AuAg2Sc3 (P4/mmm) was studied in DFT (r2SCAN), where its volume equals 20 Å³ per atom.
NHS7 (Pnma) was studied in hybrid DFT (HSE06), where its computed band gap equals 3.6 eV.
Ga4Pt2Sc3 (C2/m) was studied in DFT (r2SCAN), where its formation energy equals -1.0 eV per atom.
YSrNaBr6 (P-31c) was studied in r2SCAN+rVV10, where its distance to the next valence band equals 0.04 eV.
TlYLi2 (Fm-3m) was studied in DFT (r2SCAN), where its wavelength (dip in reflectance) equals 580 nm and its reflectance (dip in reflectance) equals 44 %.
Zn5Pt2Ba (Immm) was studied in DFT (r2SCAN), where its absorption of a small sphere in water (400 to 700 nm) equals 30 μm²/μm³ and its absorption of a small sphere in water (700 to 1350 nm) equals 4.9 μm²/μm³.
Mg4Pt2GeSi (P-6m2) was studied in DFT (r2SCAN), where its unscreened plasma energy of free electrons equals 4.30 eV, its least unscreened plasma energy over polarisations equals 2.13 eV, its lowest plasmon equals 15.90 eV, its sunlight absorbed by an opaque piece equals 51 %, its daylight through a 10 nm film equals 25 % and its width of hyperbolic range equals 0.15 eV.
InScAg2S4 (I-4) was studied in DFT (r2SCAN), where its elastic constant (C11) equals 67.7 GPa, its elastic constant (C12) equals 53.7 GPa, its elastic constant (C13) equals 54.7 GPa, its elastic constant (C33) equals 70.3 GPa, its elastic constant (C44) equals 15.8 GPa and its elastic constant (C66) equals 17.9 GPa.
Within DFT (r2SCAN), AuPt4Y2Ge3 (P-4m2) is found to have a states at the Fermi level of 0.56 per eV per atom.
Within DFT (r2SCAN), Li2CuNbS4 (Pmn21) is found to have an electron density of states mass of 3.9 m_e, an effective density of conduction states at 300 K of 1.9e+20 per cm³, a distance to the next conduction band of 0.00 eV, a hole mass of 5.7 m_e, a hole density of states mass of 12 m_e and an effective density of valence states at 300 K of 1.1e+21 per cm³.
Within r2SCAN+U, Ce2SeF4 (R-3m) is found to have a largest spin moment within a sphere of 0.95 μB.
Co3Ge7 (Im-3m) was studied in DFT (r2SCAN), where its states at the Fermi level equals 0.17 per eV per atom.
Ti2CoPt (P4/mmm) was studied in DFT (r2SCAN), where its volume equals 14 Å³ per atom.
RhGaCuO4 (Imma) was studied in r2SCAN+U, where its formation energy equals -1.3 eV per atom.
Within DFT (r2SCAN), Ru3Hf5 (P4/mmm) is found to have a volume of 18 Å³ per atom.
Within DFT (r2SCAN), Na5SiP3 (P21/c) is found to have a hole mass (at 7° from the normal to the ab plane) of 1.2 m_e, a hole mass (along b) of 3.5 m_e and a hole mass (at 7° from a) of 4.3 m_e.